DFT results

DFT (PBEsol) predicts that B randomly substituted for N in ZrN (Fm-3m, No. 225) (2.9 per 100 lattice sites, or 6% of the N sites) has a typical distance from B to the nearest B of 4.87 Å, a typical distance from B to the nearest N of 3.23 Å, a typical distance from B to the nearest Zr of 2.30 Å, a typical distance from N to the nearest N of 3.20 Å, a typical distance from N to the nearest Zr of 2.27 Å and a typical distance from Zr to the nearest Zr of 3.21 Å.